| formula | space group | case | experiment | theory | remark | result |
|---|---|---|---|---|---|---|
| LaSc2BiO6 | R3 | - | - | SevenNet-l3i5 (machine-learned potential) | - | formation energy per atom -2.94 eV/atom |
| Al₂GeSiO₇(010) surface | #8 | film 11.8 angstroms in thickness | - | rigid-ion Morse (force field) | - | surface formation energy 2.48 J/m² |
| GeSiO₄(110) surface | #109 | film 8.6 angstroms in thickness | - | PBE0 | - | calculated VBM–CBM gap 5.71 eV |
| ZrTiSi2 | Pmn21 | Ga substituting for Si (next to 2 Si, 3 Ti and 4 Zr), 1 in 16 | - | r2SCAN meta-GGA | - | substitutional energy 0.46 eV |
| TaCl₄ | #12 | - | formation enthalpy -705 kJ/mol (monoclinic, 298 K) | MACE-MPA-0+D3(BJ) (machine-learned potential) | - | formation energy per atom -1.52 eV/atom |
| C40 TaSi₂ | - | - | formation enthalpy -28 kcal/mol (298 K) | PET-OMAD-S (machine-learned potential) | - | formation energy per atom -0.58 eV/atom |
| RuIr(112̄0) surface | #187 | film 6.8 angstroms in thickness | - | DFT (PBEsol) | - | mean nearest-neighbour (NN) spacing 2.575 Å; slab thickness between the outermost nuclei 5.151 Å; smallest interatomic separation 2.573 Å |
| YCuTe₂(112̄0) surface | #156 | film 4.3 angstroms in thickness | - | DFT (PBEsol) | - | surface formation energy 0.47 J/m² |
| Ba2TiPbO6 | P4mm | - | - | DFT (PBE) | doubtful | orientationally averaged effective hole mass (harmonic average) 1.254 mₑ |
| BaNbO₃ | #194 | - | - | DFT-LDA | - | unit cell dimension a 5.819 Å; c 13.95 Å |
| Ga2SeS | Pmn21 | (100) surface, 5.6 Å film | - | DFT (PBEsol) | - | electron affinity (EA) 5.11 eV |
| Ag₂InGaTe₄ | #82 | titanium-on-gallium substitution, on 1 of 5 sublattice sites | - | r²SCAN+D3(BJ) | doubtful: it includes the strain energy of another functional's geometry | substitutional energy -0.24 eV |
| Zn₇S₄Se₂Te | #160 | indium-on-zinc substitution (site 5 of 7), on 1 of 21 sublattice sites | - | r²SCAN+D4 | - | substitutional energy 1.91 eV |
| WMoAl₁₀ | #149 | germanium-on-aluminum substitution (site 5 of 5), on 1 of 40 sublattice sites | - | DFT (PBE) | - | substitutional energy 0.57 eV |
| Li2Au5 | C2/m | (110) surface, 8.0 Å film | - | PW91 | doubtful | electronic density of states near the Fermi level (within about 0.2 eV) 0.273 states/eV per atom |
| ZrSiC₂(112̄0) surface | #160 | film 8.2 angstroms in thickness | - | HSE06 hybrid DFT | - | VBM depth below vacuum 4.04 eV |